According to GGA-PBEsol, hexagonal BaCu [P63/mmc, no. 194] has a phonon-limited resistivity at 300 K along the best direction of 23.62 μΩ cm, a ratio of the highest to the lowest resistivity by direction of 1.34, a phonon-limited resistivity at 77 K by Ziman's formula of 5.56 μΩ cm, a rise of the phonon-limited resistivity with temperature at 300 K of 0.34 % per K, a Drude lifetime of the electrons at 300 K of 22.4 fs and a plasma energy in PBEsol of 2.91 eV.
According to HSE, monoclinic Sb2AsS2 [C2/m, no. 12] has a theoretical least direct gap of 0.69 eV.
According to r²SCAN, hexagonal Zr2CP [P63/mmc, no. 194] has a formation energy of -1.2 eV per atom.
At the r²SCAN level, rhombohedral NaAl(CO3)2 [R-3, no. 148] shows a strongest infrared line between 770 and 1250 cm⁻¹ of 862 cm⁻¹, a share of the strongest infrared line between 770 and 1250 cm⁻¹ in the strength of all of 3 %, a strength of the strongest infrared line between 770 and 1250 cm⁻¹ of 207 km/mol per formula unit and a strength per volume of all the infrared lines between 770 and 1250 cm⁻¹ of 2.35 km/mol per Å³.